Simulation summary

Li2B5C2N3 in C2221, neutral nitrogen vacancy (VN) by r²SCAN -> net moment change per monovacancy (ΔM_vac) 1 μ_B
Be2GeTe4 (103) in P-42c by r2SCAN+rVV10 -> specific surface energy 0.5 J m⁻²
KBe6I13 (02-21) in R-3 by the study of adsorption in HSE06 (starting from r2SCAN+rVV10's structures) -> adsorption energy E_ads of CO calculated with the HSE06 hybrid functional -0.59 eV
Zr2Mn3Al9 in Cmcm by r²SCAN -> shear modulus G 63 GPa, modulus of elasticity 158 GPa
MnPtAl in P63/mmc by r²SCAN -> shear modulus G 56 GPa, modulus of elasticity 150 GPa
Ce2Ta2C3 (31-1) in C2/m by r²SCAN -> workfunction 2.8 eV
MnAs2O6 in P63/mcm by r²SCAN -> cell volume per atom 11 A^3/atom
YNiGe in Pnma by GGA-PBEsol -> magnetic moment 0.0 μB per atom